{"compound": "FeB-type titanium monosilicide", "system": "(001) facet, 5.0 Å film", "method": "BLYP", "work function φ [eV]": 3.70}